crystal  space group  system  functional  remark  result
IrCo6Ag5  Cmmm  -  DFT (r2SCAN)  -  electronic density of states near the Fermi level (within about 0.4 eV) 0.632 states/eV per atom; spin polarisation in the vicinity of the Fermi level -59.13 %; maximum spin magnetic moment on a single atom 2.072 μB
IrGa4Al  I4/mcm  -3.6% biaxial strain in the (001) plane  DFT-LDA  doubtful: the result may owe much to the strain of another method's geometry  electronic density of states near the Fermi level (within about 0.4 eV) 0.370 states/eV per atom